| Formula | Theory | Volume per atom [A^3/atom] |
|---|---|---|
| 6H-Ba3FeIr2O9 | r2SCAN meta-GGA | 13.6 |